First-principles data

ωB97M-V/C-PCM//B3LYP-D4 predicts that the reaction of water with Ge(OH)$_{2}$F-OSiH$_{3}$ (SiGe oxide cluster model) that breaks the Ge–O bond in aqueous solution (+3 explicit H2O, pure H2O, associative) (remark: this method missed its lab check) has a Gibbs energy of the product complex relative to the separated reactants (25 °C) of 19.4 kJ/mol.
DLPNO-CCSD(T)/CBS//B3LYP-D4 plus ωB97M-V/SMD solvation predicts that the aqueous cleavage of the Si-B bond of Si(OH)3-BH3⁻ (a cluster model of boron-doped silicon) by water (3 further explicit waters, in pure water, direct path with no adduct) (remark: this method missed its lab check) has a Gibbs energy of the product complex relative to the separated reactants (25 °C) of -88.4 kJ/mol.
DLPNO-CCSD(T)/CBS//B3LYP-D4 plus ωB97M-V/SMD solvation gives the reaction in which H$_{2}$O$_{2}$ oxidizes the Si-Si bond of the silicon model cluster SiH$_{2}$(OH)-SiH$_{3}$ in water (stepwise oxidative pathway, 1 M etchant, 3 added explicit waters) (remark: this method missed its lab check) a Gibbs energy of the product complex relative to the separated reactants (25 °C) of -524.5 kJ/mol.
r²SCAN-D4/SMD//B3LYP-D4 gives the Si-C bond-breaking step in wet etching of low-k SiCOH (modeled by the SiF$_{3}$-CH$_{3}$ cluster) by aqueous NH$_{2}$O⁻ (plus 3 explicit H2O, etchant conc. 1 M, proceeding associatively) (remark: this method missed its lab check) a Gibbs energy of the product complex relative to the separated reactants (25 °C) of -141.8 kJ/mol.
ωB97M-V/SMD//B3LYP-D4 gives the aqueous cleavage of the Sn-O bond of Sn(OH)3-OGa(OH)2(H2O) (a cluster model of an oxide of In, Ga, Zn or Sn, such as IGZO or ITO) by oxalic acid (3 further explicit waters, etchant at 1 mol/L, a path on which the metal first binds the new group) (remark: this method missed its lab check; includes the metal's uptake of water; the metal may hold too few waters; forms with a further bridge, which can be much lower, were left out) a Gibbs energy of the product complex relative to the separated reactants (25 °C) of -93.0 kJ/mol.
PBE0-D3(BJ)/SMD//B3LYP-D4 predicts that the cleavage of the Si–Si bond in the Si cluster model SiH$_{2}$(SiH$_{3}$)-SiH$_{3}$ by aqueous HF$_{2}$⁻ (plus 3 explicit H2O, etchant conc. 1 M, proceeding associatively) (remark: this method missed its lab check) has a Gibbs energy of the product complex relative to the separated reactants (25 °C) of -32.0 kJ/mol.
LC-ωPBE-D3(BJ)/SMD//B3LYP-D4 gives Si-N hydrolysis of Si(OSiH$_{3}$)(NH$_{2}$)$_{2}$-NHSiH$_{3}$ (SiON cluster model) by H2O(l) (+3 explicit H2O, pure H2O, associative) (remark: this method missed its lab check) a Gibbs energy of the product complex relative to the separated reactants (25 °C) of -37.8 kJ/mol.
ωB97M-V/SMD//B3LYP-D4 predicts that OH⁻-mediated Si–N bond breaking in the Si(NH$_{2}$)$_{2}$F-NHSiH$_{3}$ cluster model of silicon nitride in water (plus 3 explicit H2O, etchant conc. 1 M, proceeding associatively) (remark: this method missed its lab check) has a Gibbs energy of the product complex relative to the separated reactants (25 °C) of -26.7 kJ/mol.
LC-ωPBE-D3(BJ)/SMD//B3LYP-D4 predicts that the reaction of HCl with the aluminum silicate model compound Al(OH)$_{2}$(H$_{2}$O)-OSi(OH)$_{3}$ to break the Al–O bond under aqueous conditions (explicit solvation by 3 extra waters, 1 molar etchant in preassociated form, bond from metal to entering group formed first) (remark: this method missed its lab check; includes the metal's uptake of water; the metal may hold too few waters; forms with a further bridge, which can be much lower, were left out) has a Gibbs energy of the product complex relative to the separated reactants (25 °C) of -10.6 kJ/mol.
ωB97M-V/SMD//B3LYP-D4 predicts that the aqueous reaction of HF$_{2}$⁻ and NH$_{4}$⁺ with Si(NHSiH$_{3}$)$_{2}$F-NHSiH$_{3}$ (a model cluster for Si3N4) that breaks the Si–N bond (reactants plus 3 explicit H2O, preformed etchant complex conc. 1 M, associative mechanism) (remark: this method missed its lab check) has a Gibbs energy of the product complex relative to the separated reactants (25 °C) of -41.3 kJ/mol.
LC-ωPBE-D3(BJ)/SMD//B3LYP-D4 gives the aqueous cleavage of the B-N bond of B(NH2)(OH)-NHB(NH2)2 (a cluster model of boron nitride) by OH⁻ (3 further explicit waters, etchant at 1 mol/L, associative path) (remark: this method missed its lab check) a Gibbs energy of the product complex relative to the separated reactants (25 °C) of -7.8 kJ/mol.
PBE0-D3(BJ)/SMD//B3LYP-D4 predicts that the reaction of HCl with the titanium silicate model compound Ti(OH)$_{3}$-OSi(OH)$_{3}$ to break the Ti–O bond under aqueous conditions (explicit solvation by 3 extra waters, 1 molar etchant in preassociated form, bond from metal to entering group formed first) (remark: this method missed its lab check; includes the metal's uptake of water; the metal may hold too few waters; forms with a further bridge, which can be much lower, were left out) has a Gibbs energy of the product complex relative to the separated reactants (25 °C) of 5.7 kJ/mol.